* GaCo$_{5}$Mn$_{4}$ [#123], (0 0 1) face, outermost layer Ga, subsurface Co and, on the other side, outermost layer Co, subsurface Mn, Co, Mn, Co, Mn, Co and Mn: r2SCAN surface energy averaged over both terminations 2.19 J m⁻², isotropic part of the mean tensile surface stress 1.5 N/m
* FeMn$_{2}$Ge [#216], (1 1 1) face, outermost layer Mn, subsurface Fe: r2SCAN workfunction 3.5 eV
* Ca$_{5}$Ge$_{3}$O$_{11}$ [#2], (0 0 1) face, outermost layer 2 O, subsurface Ca, a half-occupied layer of Ca and Ge, from the bulk band edges: r2SCAN CBM depth below vacuum 1.3 eV
* Ga$_{2}$MgSiAs$_{4}$ [#121], arsenic-site vacancy (V$_\text{As}$): r2SCAN with HSE06 band edges ε(+1/0) − E$_{v}$ 0.85 eV, donor ionization energy (+1/0) 0.70 eV, acceptor ionization energy (0/-1) 0.92 eV, E$_{c}$ − ε(0/-1) 0.63 eV, ε(-1/-2) − E$_{v}$ 1.49 eV, E$_{c}$ − ε(-1/-2) 0.06 eV
* CoCl$_{2}$·H$_{2}$O [#33], (0 1 0) face, outermost layer Cl, subsurface Cl and Co, from the bulk band edges: r2SCAN+U+rVV10 ionization energy 8.0 eV
* Li$_{3}$NaSiO$_{4}$ [#88], lithium on the silicon site (Li$_\text{Si}$): r2SCAN with HSE06 band edges ZPL position for electron capture by a center of charge 0 4.18 eV, relaxation energy for electron capture in charge state 0 1.62 eV, average phonon energy ⟨ħω⟩ for electron trapping at a defect of charge 0 64 meV, Huang–Rhys factor S (lower bound, electron capture, q = 0) 25.3, classical ΔE$_{b}$ for nonradiative electron capture at charge 0 1.02 eV, luminescence band maximum for radiative capture of an electron by the defect with charge 0 2.57 eV
* LaZnSbO [P4/nmm], N on O's site: DD-RSH-CAM acceptor ionization energy (0/-1) 0.01 eV, E$_{c}$ − ε(0/-1) 0.78 eV
* Sr3GaP3 [Cmce], (100) surface, ending in 2 Sr over 2 P: r2SCAN+rVV10 surface energy per unit area 0.6 J m⁻²